DFT results

BaRhPdAs2 (I-4m2) by r2SCAN -> formation energy from the elements -0.8 eV atom⁻¹
GaCr5S8 (Cm) by r2SCAN -> depth of the other spin channel's band edge below the valence band maximum 0.04 eV, energy separation between the spin-up and spin-down conduction band minima 0.01 eV
MgNi4O8 (R-3m) by HSE06 -> highest Ni on-site moment magnitude within atom-centered spheres 1.73 μB
pyrochlore Tm2Ti2O7 by r2SCAN -> ΔE(VB1–VB2) 0.00 eV